Computed values

## interstitial O in non-crystalline InGaZnO₄, site hosting a peroxide anion at net defect charge 0, cation–O distances 1.91 Å (Ga) and 2.13 Å (In) for one atom, 2.19 and 2.33 Å (both In) for the other, electron chemical potential at the CBM, ½O₂ reference state
DD-PBE0 results
remark: a learned potential made the glass; not checked against measurements, and a related check on crystals missed; one site in one model
E_f (q = 0): 0.91 eV

## adsorbed CHC on the Si-terminated (011) facet of IrSi (axes chosen so that b < a < c)
optB88-vdW//rev-vdW-DF2 results
remark: the same calculation in rev-vdW-DF2 missed its lab check
formation energy (reference species: CH₄(g), H₂(g)): 3.31 eV

## CH3C(O)CHC(CH2)O adsorbed on Al-terminated θ-CuAl2(001)
RPBE//rev-vdW-DF2 results
remark: the same calculation in rev-vdW-DF2 missed its lab check
reaction energy to form it from the gases CH₄, H₂O and H₂: 4.76 eV

## cyclo[CH(SiCl)CHCHCHCH] adsorbed on Si-terminated tetragonal MoSi2(112)
rev-vdW-DF2 results
remark: this method missed its lab check; the surface itself rearranges
reaction energy of formation from gaseous HCl, SiH₄, CH₄ and H₂: 3.44 eV

## one added water molecule (whole or as two hydroxyls) in amorphous In-Ga oxide (In:Ga = 3:1), at a site beside a void where it rests at charge 0 as two hydroxyls, with O bonded to In at 2.17 Å, In at 2.21 Å, In at 2.23 Å, and O bonded to Ga at 1.86 Å, Ga at 2.17 Å, Fermi level at the conduction band minimum, against water vapour
r²SCAN results
remark: a learned potential made the glass; not checked against measurements, and a related check on crystals missed; without dispersion; one site in one model
E_f (q = 0): -0.72 eV

## adsorbed CH₃C(O)NC on Ru(101̄5)
rev-vdW-DF2 results
remark: this method missed its lab check
reaction energy of formation from gaseous CH₄, NH₃, H₂O and H₂: 2.52 eV

## CHCHCHC adsorbate on NbSi₂(101̄2), Si-terminated
r2SCAN+rVV10//rev-vdW-DF2 results
remark: the same calculation in rev-vdW-DF2 missed its lab check
formation energy (reference species: CH₄(g), H₂(g)): 4.21 eV

## c-[CH(SiI)CHCHCHCH] adsorbed on CoSi₂(111) with Si termination
RPBE//rev-vdW-DF2 results
remark: the same calculation in rev-vdW-DF2 missed its lab check
reaction energy of formation from gaseous HI, SiH₄, CH₄ and H₂: 6.03 eV

## SiF(ads) on the mixed Si–Ti termination of C54-TiSi₂(131) (unit cell edges a < b < c)
rev-vdW-DF2 results
remark: this method missed its lab check; some starts fell apart, so it may be short-lived
reaction energy to form it from the gases HF, SiH₄ and H₂: -1.95 eV

## an O vacancy near the interface of SiO2 on Si0.75Ge0.25(001) strained to Si, 4.5 Å into the amorphous SiO2 from interface 2, at a site bonded to 2 Si, Fermi level at the VBM of Si0.75Ge0.25, against O2 molecules
HSE06 results
remark: one site in one model; not converged with the cell's size; not checked against measurements
E_f (q = +2): 8.00 eV

## RuCl(CO)₂ adsorption on Ru/Si-terminated CsCl-type RuSi(110)
optB88-vdW//rev-vdW-DF2 results
remark: the same calculation in rev-vdW-DF2 missed its lab check
formation energy (reference states: Ru(s), CH₄(g), H₂O(g), HCl(g), H₂(g)): 1.81 eV

## interstitial O near the a-HfO₂/a-InGaZnO₄ interface, 3.9 Å into the amorphous HfO2 from interface 1, bonded to 3 Hf + 1 O at charge +2, bonded to 3 Hf at charge -2, Fermi level at the VBM of amorphous InGaZnO4, against O2 molecules
r²SCAN results
remark: one site in one model; includes a wider rearrangement of the stack; the defect moves or rebonds away from this site; not converged with the cell's size; its depth differs with its charge; not checked against measurements
E_f (q = -2): 2.47 eV